Computed values

At the HISS level, H_O (one H on an O site) in amorphous In-Ga-Zn oxide with In:Ga:Zn = 5:1:3 (remark: a learned potential made the glass; not checked against measurements; in r2SCAN it would probably ionise first at some sites) shows a standard deviation over sites of the lowest single-hop migration barrier for H moving between metal atoms, charge state +1 of 0.95 eV and a SD over sites of the lowest one-hop barrier from H on a metal to a hydroxyl, charge state +1 of 0.34 eV. According to DD-PBE0, two H trapped at one O vacancy in amorphous In–Zn–O with an In:Zn cation ratio of 1:2 (remark: a learned potential made the glass; not checked against measurements) has a standard deviation over sites of the lowest single-hop migration barrier for H moving between metal atoms, charge state 0 of 0.33 eV.